Formula  Symmetry  Functional  Wavenumber of the lowest-lying optical phonon at the Brillouin zone centre (negative if imaginary) [cm^-1]
SrAgZn2Sn  Imm2  PET-MAD-S 1.6 (machine-learned potential)  61.20